Computed values

Formula; Space group; Case; Theory; Remark; Result
TaRu2In; P4/mmm; Pb substituting for In, 1 in 8; DFT-r2SCAN; -; "a 3.192 Å; lattice parameter c 6.351 Å; average distance from the dopant site to its 14 nearest neighbors 2.993 Å; volume change per atom 0.598 %"
Zr2WTi2C5; R-3m, No. 166; C-site Si (Si_C) (next to 6 Ti), 1 in 20; DFT-r2SCAN; -; near-Fermi-level density of states (DOS, window half-width ≈ 0.4 eV) 0.241 states/eV per atom
MnHgC4N4S4; P1, No. 1; neutral N monovacancy (V_N), 28-atom cell; DFT-r2SCAN; -; "calculated widest band gap in the vicinity of the Fermi level 0.972 eV; calculated electronic gap between occupied and empty levels 0.972 eV"
RuPt5; Amm2, No. 38; -; SevenNet-0 (machine-learned potential); -; Debye temperature from elastic constants 202.2 K
Mg5Au3; P6_3/mcm, No. 193; Mg-site Cd (Cd_Mg) (8-fold site), 1 in 20; LAK; doubtful; near-Fermi-level density of states (DOS, window half-width ≈ 0.4 eV) 0.307 states/eV per atom
In3GaP3Sb; Amm2, No. 38; -; DFT-PBEsol; without LO-TO splitting; highest phonon wavenumber at q = 0 (without LO–TO splitting) 323 cm-1
Pt4SSe6Te; Cm, No. 8; neutral Pt monovacancy (V_Pt) (site 3 of 4), 24-atom cell; DFT (LDA); -; near-Fermi-level density of states (DOS, window half-width ≈ 0.4 eV) 0.484 states/eV per atom
Fe2Pd3Ni; C2/m, No. 12; -; BEEF-vdW; -; net magnetic moment μ 1.27 μ_B/atom
Ru2CuAl3; Cmmm; (010) surface, 6.2 Å film; DFT-PBEsol; -; surface formation energy 2.24 J m-2
ordered Hg0.5Zn0.5S; Pmc2_1, No. 26; Zn-site Cu (Cu_Zn), 1 in 8; DFT-r2SCAN; -; "a 3.943 Å; length of lattice vector b 6.912 Å; lattice parameter c 6.568 Å; average distance from the dopant site to its 4 nearest neighbors 2.289 Å; volume change per atom -0.766 %"
Ir7SbSi10; P1, No. 1; far pair; SCAN+rVV10; doubtful: it includes the strain energy of another functional's geometry; E(pair) − E(isolated defects) -0.339 eV
Pt4Ni3Sn; I4/mmm, No. 139; -; DFT-PBEsol; -; "a 3.896 Å; lattice parameter c 14.62 Å; ρ_calc 16.09 g cm⁻³; mean NN distance 2.627 Å; minimum interatomic distance 2.589 Å"
Ta2Ni3; P4/nmm, No. 129; Ta-site Nb (Nb_Ta) (10-fold site), 1 in 16; BEEF-vdW; doubtful: it includes the strain energy of another functional's geometry; substitution energy E_sub 0.21 eV
In5GaP3As3; Cm; neutral In vacancy (site 3 of 5), 36-atom cell, from the pure elements; DFT-r2SCAN; -; formation energy E_f 4.35 eV
Nb6O; C2/m, No. 12; neutral Nb monovacancy (V_Nb) (site 2 of 2), 28-atom cell; DFT-r2SCAN; -; near-Fermi-level density of states (DOS, window half-width ≈ 0.4 eV) 0.720 states/eV per atom
Co2Ni3Al2(100); C2/m, No. 12; 11.2 Å film; PBEsol+DMFT; -; "largest persistent d-electron local moment in the paramagnet 1.292 Bohr magnetons; max. instantaneous d moment 1.698 Bohr magnetons; mass enhancement m*/m 3.007"